[rev-vdW-DF2] elementary step BH2N(C(CH3)(NCH3))(CH3)* → BH2* + Me-amd* on the (10-11) surface of ruthenium, Me-amd: N,N'-dimethylacetamidinate (remark: this method missed its lab check; a lower, chelated state may have been missed): activation energy (E_a) relative to the adsorbed reactant state = 1.13 eV
[RPBE//rev-vdW-DF2] reaction AlH3(N(CH3)3)* → AlH2(N(CH3)3)* + H* on Mo(110) precovered with 3.6 N(CH3)2 per nm², A = 1.12 nm² (remark: the layer rearranges into a higher form than its reference, and a lower one may exist; it may split as it lands): activation energy (E_a) relative to the adsorbed reactant state = 0.07 eV
[rev-vdW-DF2] the reaction Ir(EtCp)(chd)* → Ir(chd)* + (EtCp)* on Ir(111) precovered with 5.0 O per nm², 1.61 nm² cell, chd: 1,3-cyclohexadiene (remark: this method missed its lab check on clean surfaces' barriers; an adsorbed state may be short-lived; DFT didn't follow the whole path): activation energy (E_a) relative to the adsorbed reactant state = 0.92 eV
[RPBE//rev-vdW-DF2] decomposition of SiH3Cl* to SiH3* + Cl* on Ru/Si-terminated RuSi(110) in the CsCl structure type, preloaded with 14.4 Si/nm², A = 0.97 nm² (remark: the reactant is unbound in this method, so this means little): activation energy (E_a) relative to the adsorbed reactant state = 1.06 eV
[r²SCAN+rVV10//rev-vdW-DF2] CNH2(ads) → NH2(ads) + C(ads) on Al-terminated Ni2Al3(10-11) (remark: the same calculation in rev-vdW-DF2 missed its lab check): activation energy (E_a) relative to the adsorbed reactant state = 0.67 eV
[r²SCAN+rVV10//rev-vdW-DF2] reaction tmeda* → CH3N(CH3)CH2CHN(CH3)CH3* + H* on Al-terminated NiAl(100), tmeda: tetramethylethylenediamine (remark: the same calculation in rev-vdW-DF2 missed its lab check): activation energy (E_a) relative to the adsorbed reactant state = 1.24 eV, E_a,app (from the gas-phase reactant) = -0.64 eV
[RPBE//rev-vdW-DF2] the reaction CN* → C* + N* on Ni/Si-terminated NiSi(111): activation energy (E_a) relative to the adsorbed reactant state = 1.51 eV
[r²SCAN+rVV10//rev-vdW-DF2] decomposition of HCOOH* to COOH* + H* over Rh(111) in the presence of coadsorbed cyclopentadienyl (Cp) at 1.3 nm⁻², A = 1.57 nm² (remark: the same calculation in rev-vdW-DF2 missed its lab check on clean surfaces' barriers; the slab's lower magnetic state isn't used): activation energy (E_a) relative to the adsorbed reactant state = 0.25 eV, reverse activation energy relative to the separately adsorbed products = 1.14 eV